Simulation summary

DFT-r2SCAN gives Mg4ZnO5 [I4/m, no. 87] (remark: without LO-TO splitting) a highest zone-center phonon of 540 cm⁻¹.

DFT-PBEsol gives CsNaPdH2 [I4mm, no. 107] (under biaxial strain of +1.5% in the (001) plane, other dimensions fixed) (remark: without LO-TO splitting) a highest zone-center phonon of 1762 cm⁻¹.

DFT-HSE06 predicts that PbCd3Te4 [Cm, no. 8] (remark: without LO-TO splitting) has a highest zone-center phonon of 154 cm⁻¹.

DFT-r2SCAN predicts that ScO2 [P-1] (+2% uniaxial strain along [001]) (remark: without LO-TO splitting) has a highest zone-center phonon of 1070 cm⁻¹.

CHGNet 0.3.0 (machine-learned potential) predicts that TaAu5 [C2/m, no. 12] (under biaxial strain of +3% in the (001) plane, other dimensions fixed) (remark: doubtful: it relaxed to a cell whose proportions differ from the given one's by over 8%; without LO-TO splitting) has a highest zone-center phonon of 130 cm⁻¹.

DFT-PBEsol predicts that BaLa2Ag [P4mm, no. 99] (remark: without LO-TO splitting) has a highest zone-center phonon of 104 cm⁻¹.

PET-OMAD-S (machine-learned potential) predicts that MgCdSe2 [Pmn2_1, no. 31] (remark: without LO-TO splitting) has a highest zone-center phonon of 269 cm⁻¹.

DFT-PBEsol gives PtGeSi [P4/nmm, no. 129] (remark: without LO-TO splitting) a highest zone-center phonon of 344 cm⁻¹.

MACE-MPA-0 (machine-learned potential) gives Nb7Au [P4/mmm, no. 123] (at 4 gigapascals) (remark: without LO-TO splitting) a highest zone-center phonon of 222 cm⁻¹.

DFT-r2SCAN predicts that GaAlNP [R3m, no. 160] ((0001)-plane biaxial strain: -0.5%) (remark: without LO-TO splitting) has a highest zone-center phonon of 684 cm⁻¹.

DFT-PBEsol predicts that In4AlP3Sb2 [Imm2] (on the lattice of In4AlAs3Sb2) (remark: without LO-TO splitting) has a highest zone-center phonon of 335 cm⁻¹.

B3LYP+SOC predicts that stannite Cu2CdSiTe4 ((001)-plane biaxial strain: +1%) (remark: without LO-TO splitting) has a highest zone-center phonon of 336 cm⁻¹.

DFT-r2SCAN gives InGa4AsP4 [R3m, no. 160] (remark: without LO-TO splitting) a highest zone-center phonon of 385 cm⁻¹.

PET-MAD-S 1.6 (machine-learned potential) gives BaMgCu2P2 [P-3m1] (+1% biaxial strain in the (11-20) plane) (remark: without LO-TO splitting) a highest zone-center phonon of 267 cm⁻¹.

r2SCAN+rVV10 gives AlB2N3 [Cm, no. 8] (-2% [100] uniaxial strain) (remark: without LO-TO splitting) a highest zone-center phonon of 1322 cm⁻¹.

DFT-PBEsol gives In2BP3 [I-4m2, no. 119] (+1.5% [001] uniaxial strain) (remark: without LO-TO splitting) a highest zone-center phonon of 603 cm⁻¹.

DFT-HSE06 gives CaAuAs [P-6m2] (+4.5% uniaxial strain along [1-100]) (remark: without LO-TO splitting) a highest zone-center phonon of 180 cm⁻¹.

optB88-vdW gives Rb3NbO4 [I4/mmm, no. 139] (remark: without LO-TO splitting) a highest zone-center phonon of 754 cm⁻¹.

DFT-PBEsol gives FrCsAt2 [P4/mmm, no. 123] ((001)-plane biaxial strain: -1.6%) (remark: without LO-TO splitting) a highest zone-center phonon of 58 cm⁻¹.

DFT-PBEsol predicts that AgHg2AlS4 [I-42m, no. 121] (remark: without LO-TO splitting) has a highest zone-center phonon of 415 cm⁻¹.

MACE-MPA-0 (machine-learned potential) predicts that BeCdGe2P4 [I-4, no. 82] (remark: without LO-TO splitting) has a highest zone-center phonon of 476 cm⁻¹.

DFT-PBEsol predicts that Al2SnSe [I-42d, no. 122] ((110)-plane biaxial strain: +2%) (remark: without LO-TO splitting) has a highest zone-center phonon of 329 cm⁻¹.

DFT-PBEsol gives In3Al2P2Sb3 [R3m, no. 160] (remark: without LO-TO splitting) a highest zone-center phonon of 400 cm⁻¹.

Stillinger-Weber (force field) predicts that Cd3Hg2Se5 [R3m] (+0.5% biaxial strain in the (10-10) plane) (remark: without LO-TO splitting) has a highest zone-center phonon of 253 cm⁻¹.

PET-OMAD-S (machine-learned potential) gives La3Au3Bi2SbH3 [R3, no. 146] (remark: without LO-TO splitting) a highest zone-center phonon of 1399 cm⁻¹.

rVV10 gives LiMn3S4F2 [P-3m1, no. 164] (+2% [11-20] uniaxial strain, lateral dimensions fixed) (remark: without LO-TO splitting) a highest zone-center phonon of 339 cm⁻¹.

MACE-MPA-0 (machine-learned potential) gives RbCl2 [I4/mmm, no. 139] (remark: without LO-TO splitting) a highest zone-center phonon of 338 cm⁻¹.

MACE-MPA-0 (machine-learned potential) gives MoCo4 [I4/m, no. 87] (remark: without LO-TO splitting) a highest zone-center phonon of 209 cm⁻¹.

DFT-PBEsol gives MgBePH [P3m1, no. 156] (remark: without LO-TO splitting) a highest zone-center phonon of 1500 cm⁻¹.

DFT-PBEsol predicts that Ga4BSb5 [I-4m2, no. 119] (remark: without LO-TO splitting) has a highest zone-center phonon of 467 cm⁻¹.

DFT-PBEsol predicts that Ca2AgIn [P4/mmm, no. 123] (remark: without LO-TO splitting) has a highest zone-center phonon of 173 cm⁻¹.

DFT-r2SCAN predicts that V3Ni [Pm-3n] (remark: without LO-TO splitting) has a highest zone-center phonon of 364 cm⁻¹.